Calculations on a neutral Zn atom on In's site in clean InAs(110) (1.57 nm² cell) with rev-vdW-DF2//r2SCAN+rVV10 (remark: r2SCAN+rVV10 missed its lab check) yield a segregation energy from the 6th layer to the outermost layer, negative when segregation is favoured of 0.15 eV, an E_seg (layer 6 → layer 2), negative if favorable of 0.12 eV, a total-energy difference E_3rd layer − E_6th layer of 0.02 eV and a ΔE(6→4), negative when favorable of 0.00 eV.
With RPBE//r2SCAN+rVV10, we obtain for a neutral B atom on In's site in clean InN(10-10) (1.61 nm² cell) (remark: r2SCAN+rVV10 missed its lab check) a segregation energy from the 6th layer to the outermost layer, negative when segregation is favoured of -2.52 eV, an E_seg (layer 6 → layer 2), negative if favorable of -1.01 eV, a total-energy difference E_3rd layer − E_6th layer of -0.25 eV and a ΔE(6→4), negative when favorable of -0.13 eV.